Calculations on HgS [P42/mnm] with WC (remark: doubtful: it includes the strain energy of another functional's geometry) yield a formation energy of -0.2 eV per atom. In the lab, HgS (red, P3121) shows a formation enthalpy of -58.24 kJ/mol (298 K).
With optB88-vdW, we obtain for ScSbO4 [C2/m] (remark: doubtful: it includes the strain energy of another functional's geometry) a formation energy of -2.5 eV per atom.
Calculations on Sc2Zr2BiSb [I4mm] with PET-OMat-S (machine-learned potential) yield a formation energy of -0.6 eV per atom.
Calculations on Sr3In2SnGe [Imm2] with r²SCAN yield a formation energy of -0.7 eV per atom.
With PBEsol, we obtain for BeK4As2 [R-3m] a formation energy of -0.4 eV per atom.
With PBEsol, we obtain for Mo2NbC2N [Amm2] a formation energy of -0.5 eV per atom.
Calculations on B7N4As3 [I-4m2] with r²SCAN yield a formation energy of -0.2 eV per atom.
With r²SCAN+rVV10, we obtain for CaMg2P2O8 [P-3] a formation energy of -3.0 eV per atom.
Calculations on AgPt2Sc [P4/mmm] with r²SCAN yield a formation energy of -0.8 eV per atom.
Calculations on TiMgSiO5 [Cc] with optB88-vdW (remark: doubtful: it includes the strain energy of another functional's geometry) yield a formation energy of -3.1 eV per atom.
Calculations on K3TeO3F3 [R3] with MS0 yield a formation energy of -2.1 eV per atom.
With PBEsol, we obtain for AlRbS2 [Ama2] a formation energy of -1.3 eV per atom.
With HSE06, we obtain for chalcopyrite SnZnSb2 a formation energy of -0.1 eV per atom.
With BLYP, we obtain for MoZnO4 [I41/a] (remark: doubtful: it includes the strain energy of another functional's geometry) a formation energy of -1.8 eV per atom. Measurements on MoZnO4 (P-1) find a formation enthalpy of -1139.7 kJ/mol.
Calculations on PdBaAs2 [Cmcm] with SevenNet-l3i5 (machine-learned potential) yield a formation energy of -0.8 eV per atom.
Calculations on Ga2AgLiTe4 [I-42m] with PBEsol yield a formation energy of -0.4 eV per atom.
Calculations on YNiGa2Al4 [P4/mmm] with r²SCAN yield a formation energy of -0.5 eV per atom.
Calculations on BiCa2NaO [P4/mmm] with PBEsol yield a formation energy of -1.6 eV per atom.
Calculations on In3Ga5Sb8 [P3m1] with PBEsol yield a formation energy of -0.1 eV per atom.
With PET-MAD-S 1.6 (machine-learned potential), we obtain for Al3GaAs2Sb2 [P3m1] a formation energy of -0.4 eV per atom.
Calculations on PbGe6Si [P3m1] with mBEEF (remark: doubtful: it includes the strain energy of another functional's geometry) yield a formation energy of 0.1 eV per atom.
With HSE06, we obtain for Hg4BeSe5 [I-4] a formation energy of -0.4 eV per atom.
With HSE06+D3(BJ), we obtain for Mo2S3Se [Pm] a formation energy of -1.0 eV per atom.
With r²SCAN, we obtain for PbSn5SiO8 [Imm2] a formation energy of -1.7 eV per atom.
Calculations on TaV3N4 [Cmm2] with r²SCAN yield a formation energy of -1.3 eV per atom.
With PBEsol, we obtain for IrCo3Si4 [R3] a formation energy of -0.7 eV per atom.
With optB88-vdW, we obtain for Al2CuCo [Fm-3m] a formation energy of -0.3 eV per atom.
Calculations on NbP [Cmcm] with PBEsol yield a formation energy of -0.9 eV per atom.
With PBEsol, we obtain for Nb2BaO6 [Pbam] a formation energy of -2.9 eV per atom.
With PET-MAD-S 1.6 (machine-learned potential), we obtain for YCuS2 [Pnma] a formation energy of -1.6 eV per atom.
Calculations on Au3YB2 [P6/mmm] with HSE06 (remark: doubtful: it includes the strain energy of another functional's geometry) yield a formation energy of 0.2 eV per atom.
Calculations on GeSeS [P2/m] with r²SCAN+SOC (remark: doubtful: it includes the strain energy of another functional's geometry) yield a formation energy of -0.2 eV per atom.